BLYP gives a neutral Te interstitial (Te_i) in InGeGaTe3 in P3m1 (24-atom cell) a DOS near EF (about ±0.4 eV) of 0.359 states/eV per atom.

DFT-r2SCAN gives the (10-11) surface plane of Pt3Ca4 in R-3m (12.4 Å film) an average distance from each atom to its closest neighbor of 2.871 Å, a distance between the top and bottom atomic planes of the slab of 11.43 Å and a separation of the closest pair of atoms of 2.756 Å.